cubic SiC (#216), Fe_Si substitutional defect at a 90° Shockley partial with Si core, Burgers vector 1/6⟨112⟩, line along ⟨110⟩, glide plane (111), core structure: glide set, with the double-period reconstruction, one defect per 12.3 Å of line by r2SCAN (remark: this method missed its lab check in Si) -> binding energy to the dislocation (positive if they attract, Fermi level 0.52 eV above the valence band) 1.96 eV, binding energy to the dislocation (positive if they attract, Fermi level 1.72 eV above the valence band) 1.13 eV